Computed values

compound	symmetry	system	method	remark	result
bare RuAl(110)	-	ordered monolayer of the carboxylic acid C19H38O2 (R-COOH → RCOO* + ½ H2, R = octadecyl), 5.32 molecules per nm², 2 per cell	rev-vdW-DF2	this kind of calculation missed its lab check; r2SCAN+rVV10's magnetism here may be an artefact; such changes were mostly too negative	ΔΦ -1.60 eV
non-crystalline As₂Se₃	-	reaction Se-Se + H2 → Se-H + H-Se of one molecule with one Se-Se bond, chosen typical bond 2.36 Å, attacked Se 1×Se + 1×As, leaving Se 1×Se + 1×As at 97° to the bond	r2SCAN+rVV10	this method missed its lab check on reaction energies; a learned potential made the glass	change in Gibbs free energy on reaction at 1 bar per gaseous species and 25 °C 0.54 eV; change in Gibbs free energy on reaction at 1 bar per gaseous species and 400 °C 0.97 eV; change in Gibbs free energy on reaction at 1 bar per gaseous species and 900 °C 1.54 eV
amorphous SiO2 with 4.1 F per nm²	-	C atom (bonded to H and 2 N; C-N 1.31 to 1.36 Å) of intact adsorbed 1,2,4-triazole, coverage 0.69 per nm²	r2SCAN on r2SCAN+rVV10 geometries	one small patch, and a learned potential made the glass; the surface is metastable, as it has a lower form	ground-state Bader charge of C 1.07 e; QTAIM charge of C in the presence of the core hole, including the hole's charge -0.18 e; extra electrons in the adsorbate's Bader volumes with the core hole relative to the ground state (overestimate of charge transfer) 0.10
trinickel silicide (Ni₃Si)	Pm-3m	hafnium at the silicon position (Hf_Si)	RPBE on r2SCAN geometries	not checked against measurements	dissolution energy of Hf with elemental bulk Hf and Si as reference states 0.40 eV
Ir(111) (clean surface)	-	surface Ir atom (bonded to 9 Ir, and to Cl of the adsorbate; 0.1 Å above the adsorbate-free surface's top heavy atom; one of 4 alike) beside intact adsorbed WCl6, adsorbate coverage of 0.98 per nm²	RPBE ΔSCF on r2SCAN+rVV10 geometries	its lab check passed, but had no case like this; at best metastable, as a reacted form is lower	Ir 4f7/2 core-level binding energy (CLBE, Fermi-level reference, aligned to one measured peak) 60.60 eV; Ir 4f7/2 binding energy shift relative to the substrate peak -0.21 eV
HCl-adsorbed anatase TiO₂(001) (5.5 HCl/nm², initially bare)	-	removal of one surface atom as TiCl4(g), cell area 1.28 nm²	HSE06//r2SCAN+rVV10	not checked against measurements; a rebuilt layer, which a real surface needn't reach; an upper bound; the starting surface has a lower form	removal energy at the easiest site found, with any ligands taken from the surface 2.26 eV
nickel monosilicide (NiSi)	Pnma	C-N pair (both atoms off-center substitutionals on Ni sites), MnP-type structure, 96-site supercell	r2SCAN meta-GGA	not checked against measurements; may include binding to the vacancies beside the guests; the two sharing one site, which wasn't tried, may be lower; the interaction reaches far, so further shells and periodic images may matter	binding energy Eb in the most energetically favorable arrangement identified (positive values indicate attraction) 1.277 eV
Os₂Al₃	I4/mmm	freestanding NW (wire axis ∥ [100], D = 0.75 nm), 10 atoms/cell, cell formula Al₆Os₄	r2SCAN meta-GGA	-	fractional coordination loss 1 − ⟨Z⟩/Z_bulk of the ideal cut (neighbors within 3.2 Å) 34 %; fraction of undercoordinated atoms in the ideal bulk-cut structure 90 %
Ni(CH₂CHCH₂)₂* → Ni(CH₂CHCH₂)(CH₂CCH₂)* + H* reaction on Ni-precovered (22.9 Ni/nm²), Ni-terminated δ-Ni₂Si(100) with axes b < a < c	-	A = 1.05 nm²	harmonic transition-state theory on rev-vdW-DF2	this method missed its lab check on clean surfaces' barriers; the program warned about an electronic state; only an estimate, as no saddle converged; may be too fast, as any rise to the separated fragments isn't counted	log10 of the reaction probability per gas-surface collision at 300 °C 0.0
OH/H-terminated GaAs(110) (one OH on each surface Ga, one H on each surface As)	-	band of the antisymmetric deformation of CH3 bonded to Si (6 modes per cell) at the reacting site after the step O-H* + SiMe3(NMe2) → O-SiMe3* + HNMe2, simulation cell of 1.4 nm²	rev-vdW-DF2	not checked against measurements; the product may have lower forms	IR intensity per cell with the field normal to the surface 7.1 km/mol
β-Si₃N₄(0001) with 6.0 surface NH₂ and 6.0 surface NH species per square nanometre	-	reaction N-SiH(NMe2)2* + NH2 → N-SiH(NH2)(NMe2)* + NMe2 (ligand's substitution by a radical; following N-H* + SiH(NMe2)3 → N-SiH(NMe2)2* + HNMe2; the grafted Si is bonded to one NH of the surface), surface supercell of 1.50 nm²	HSE06-D3(BJ)//r2SCAN+rVV10 with a CCSD(T) cluster correction	not checked against measurements; an electron probably moves on adsorption; the surface has already gained unpaired spins	adsorption energy before reaction (negative if bound) -0.24 eV
B on Si's site with added H near the interface of pseudomorphic Si0.75Ge0.25 on Si(001)	-	0.7 angstroms inside the silicon from interface 1	HSE06 hybrid DFT	one site in one model; one charge is only metastable; the passivant doesn't stay bonded at the defect; this method missed its lab check	Fermi level position above the Si₀.₇₅Ge₀.₂₅ VBM where the stable charge state changes between 0 and -1 1.67 eV; Fermi level position above the Si₀.₇₅Ge₀.₂₅ VBM where the stable charge state changes between 0 and -2 1.06 eV
HfO₂ (polar orthorhombic Pca2₁) doped with Er on 6.25% of the cation sublattice and charge-balanced by vacancies on 1.56% of O sites	-	(001) epitaxial film, biaxial strain of +2%, alloy modelled by one Hf₃₀Er₂O₆₃ SQS, spatially uniform switching by oxygen transit through the metal planes, via Pbcm	r2SCAN meta-GGA	the same calculation in r2SCAN+rVV10 missed its lab check; real films switch at far lower fields	Ec (intrinsic, max. path slope, forward) 18.8 MV/cm; backward-switching intrinsic Ec, from the steepest gradient of the energy–polarization path 18.4 MV/cm
tetragonal SrTiO3	I4/mcm	Cu on Ti's site, net spin 2 μB at charge -1 and 1 μB at charge -2	HSE06 hybrid DFT	depends on the cell's size; may include a distortion of the host itself	configuration coordinate displacement ΔQ for the -1/-2 transition 2.46 amu^½ Å; peak atomic displacement for the -1/-2 charge-state pair 0.18 angstrom
ruthenium metal (Ru)	P6₃/mmc	isolated 0.68 nm thick (11-20) slab, thickness: 5 atomic layers, adsorbate: F (ordered, top side only), coverage: 5 atoms/nm²	PBEsol on rescaled r2SCAN geometries	not checked against measurements	fluorine adsorption energy ΔE_ads per adatom (referenced to ½ F₂, negative if favorable, without zero-point correction) -3.51 eV
non-crystalline Ga-Zn oxide of metal composition Ga:Zn = 1:1	-	O atom (bonded to 2 Ga and 2 Zn; 2.70 Å from the defect) at an O vacancy holding one H (charge -1; as H on metal; the missing O was bonded to 2 Ga and 1 Zn; nearest metals Ga at 1.2 Å, Ga at 1.8 Å, Zn at 2.1 Å, Ga at 3.4 Å and Ga at 3.7 Å)	LAK on r2SCAN geometries	such values missed their lab check; a learned potential made the glass; metals trap two of the electrons	¹⁷O NMR quadrupolar coupling parameter C_Q 2.74 MHz
wurtzite Zn₀.₆₇Mg₀.₃₃O(0001) sandwiched between short-circuited B-terminated ZrB₂(0001) electrodes	-	film thickness: 8 cation planes, alloy order: zigzag minority-cation chains, electrodes: AlB₂-type ZrB₂ strained to the film, interfaces: abrupt, single domain	PBEsol on r2SCAN+rVV10 geometries	not checked against measurements; carriers spilled into the film in r2SCAN+rVV10, so barriers and fields reflect a pinned band edge, not the interface	out-of-plane electric field in the film (negative when opposite to the polarization) 10.6 MV/cm
otherwise hydrogen-covered silicon (110) face	-	gain peak (mostly the Si-H stretch of SiH bonded to Si) in the infrared difference spectrum (after less before, reacting groups only, field normal to the surface, 20 cm-1 line width) of the step SiH2Cl* → SiH* + HCl(g) (at two bonded surface atoms (Si-SiH2Cl and Si-H)), simulation cell of 1.3 nm²	r2SCAN+rVV10	not checked against measurements; the product may have lower forms	IR intensity increase ΔI per cell, as one line of the same peak height 8.4 km/mol
titanium disilicide (TiSi₂)	Fddd	freestanding NW (wire axis ∥ [100], D = 2.03 nm), bulk lattice parameters ordered a < b < c, periodic unit Ti₃₇Si₇₄ with 111 atoms	RPBE on rescaled r2SCAN geometries	not checked against measurements	E − E_bulk per atom at 0 K 0.303 eV/atom; excess energy per unit nominal surface area at 0 K 1.73 J/m^2
Si–O bond cleavage in water of the SiON model cluster Si(NH₂)₃–OSiH₃ by F⁻ accompanied by NH₄⁺	-	3 extra explicit H2O, [preassociated etchant] = 1 M, associative mechanism	r2SCAN-D4/SMD//B3LYP-D4	this method missed its lab check; the change with temperature is unreliable; probably overstates the barrier, as another protonated group would leave first	decadic logarithm of the Eyring–Polanyi rate per bond in s⁻¹ at 80 °C with the pre-formed etchant complex at 1 mol dm⁻³ 2.4
monoclinic HfO2(001) on amorphous SiO2	-	Si atom (bonded to 3 O at 1.61 to 1.67 Å and 1 Si at 2.38 Å; 1.4 Å from the defect's centre; 0.9 Å into the amorphous SiO2 from the interface) at an O vacancy (charge 0; 1.9 Å into the amorphous SiO2 from the interface) in a stack	r2SCAN ΔSCF on HSE06 geometries	atoms' shifts narrowly missed their lab check; one small model of the interface; the frozen core made Si's shifts 12% too large in test molecules	Si 2p chemical shift relative to the same atom in the absence of the defect -0.59 eV
silicon nitride wet-etch step in which aqueous F⁻ with NH₄⁺ breaks the Si-N bond of the model cluster Si(NHSiH₃)(NH₂)₂-NH₂	-	3 extra explicit H2O, [preassociated etchant] = 1 M, associative mechanism	r2SCAN-D4/SMD//B3LYP-D4	this method missed its lab check	complexation free energy at 25 °C (reactant complex minus separated reactants) 21.5 kJ mol⁻¹; Gibbs free energy change at 25 °C from the separated reactants to transition state 1 (Si-F bond-forming step) 36.3 kJ mol⁻¹; Gibbs free energy of the intermediate (adduct) relative to the separated reactants at 25 °C -21.4 kJ mol⁻¹; Gibbs energy at 25 °C of the second transition state, where the silicon–nitrogen bond breaks, referenced to infinitely separated reactants 3.8 kJ mol⁻¹; ΔG(separated reactants → product complex) at 25 °C -64.3 kJ mol⁻¹
cubic lanthanum(III) oxide	-	interstitial palladium atom (Pdᵢ), growth conditions chosen to minimise the dopant's formation energy, Pd chemical potential 0 eV referenced to the element	r2SCAN with HSE06 band edges	a lower state may be missing; not checked against measurements	formation energy with the Fermi level at midgap 2.21 eV
Mo(110) (clean)	-	band of the antisymmetric W-F stretch of F bonded to Mo and W (the higher in wavenumber of 2 such; one mode per cell) at the reacting site before the step WF4* → WF3* + F* (earlier: WF6 dissociates at its bond to F, then the fragment gives F to the face), simulation cell of 1.1 nm²	rev-vdW-DF2	such values missed their lab check in r2SCAN+rVV10	harmonic vibrational wavenumber ν̃ 506 cm⁻¹